Calculated properties

## Dy3CuGeS7 in P63, at 300 K
r2SCAN results
cubic anharmonic force as a percentage of the harmonic force at classical thermal displacements: 17
four-phonon percentage of the total scattering rate of heat-carrying phonons: 10
coherences' conductivity κC as a percentage of total lattice thermal conductivity: 10

## CrVO4-type FeVO4, temperature: 300 K
r2SCAN+U results
cubic anharmonic force as a percentage of the harmonic force at classical thermal displacements: 15
four-phonon percentage of the total scattering rate of heat-carrying phonons: 5
coherences' conductivity κC as a percentage of total lattice thermal conductivity: 3